First-principles data

gaseous YH(NMe2)2⁻, doublet, anion of: bis(dimethylamido)hydridoyttrium by ωB97X-D3(BJ) -> zero-point energy E_ZP 4.490 eV
gaseous InCl2(hmds)⁺, doublet, cation of: (bis(trimethylsilyl)amido)dichloroindium by ωB97X-D3(BJ) -> zero-point energy E_ZP 6.302 eV